DFT results

PBE0-D3(BJ)//ωB97X-D3(BJ) gives the gas-phase dissociative electron attachment e⁻ + SiH(OMe)2 → Si(OMe)2 + H⁻ (remark: not checked against measurements) a thermochemical onset at 0 K of 1.19 eV.